When orthorhombic Pd3 Se1 (Cmcm) is calculated with r2SCAN, the V/N is 17 Å³/atom.

We ran MS-PBEl on tetragonal Co5 Sb2 Y2 (P4/mmm) and found that its density of states within about 0.2 eV of the Fermi energy is 0.489 states/eV per atom, its spin polarization around the Fermi energy is -13.52 % and its maximum atom-resolved spin moment is 1.781 μ_B.